Calculated properties

## Zr3Al in Pm-3m, additional atom of zirconium, in an Al site, the original Al pushed off it
r²SCAN + defect scattering theory results
remark: not checked against measurements; a host atom left its site as it relaxed
specific residual resistivity (dilute limit): 63.3 μΩ cm per at.%

## Al8Mo3 in C2/m, N interstitial defect complexed with an Al monovacancy (N_i–V_Al), V_Al(4i) whose nearest Al neighbor lies at 2.68 Å, β = 101°
r²SCAN + defect scattering theory results
remark: not checked against measurements; only the initial slope, as a whole at.% may add far less
Δρ0,avg/c in the dilute limit: 1840 μΩ cm per at.%
Δρ0,a/c in the dilute limit: 1330 μΩ cm per at.%
dρ_0,b/dc (c → 0): 2770 μΩ cm per at.%
specific residual resistivity along the c axis (dilute limit): 1490 μΩ cm per at.%

## CoSi2 in Fm-3m, additional atom of carbon, in a Co site, the original Co pushed off it
r²SCAN + defect scattering theory results
remark: not checked against measurements; less reliable, as a host atom has left its site; another form may be the real one; probably only metastable against splitting into two defects
specific residual resistivity (dilute limit): 20.6 μΩ cm per at.%

## W5Si3 in I4/mcm, additional atom of tungsten, in a Si site, the original Si pushed off it
PBEsol + defect scattering theory results
remark: not checked against measurements; less reliable, as a host atom has left its site; spin-orbit coupling would change it
Δρ0,avg/c in the dilute limit: 123 μΩ cm per at.%